Computed values

crystal	case	theory	remark	result
pre-reaction complex of the gas-phase protolysis PtCl2(CO)2 + HCOOH → Pt(HCOO)Cl(CO)2 + HCl	spin multiplicity 1	PBE0-D3(BJ)//ωB97X-D3(BJ)	not checked against measurements	enthalpy at 298 K with respect to the infinitely separated reactants -36.1 kJ/mol
TiN(100), bare before modification, with each of 1.4 N per nm² replaced by 3 Cl	reaction N(surface) + 3 HCl(g) → 3 Cl(surface) + NH3(g), surface area of 0.71 nm² per cell	rev-vdW-DF2//r2SCAN+rVV10	not checked against measurements	mean energy of reaction for building up this coverage from zero -3.25 eV